Calculations on interstitial Cl in Mg1 O1 with DD-RSH-CAM yield a distance from the Cl atom to its nearest neighbour, Mg (charge -1) of 2.18 Å.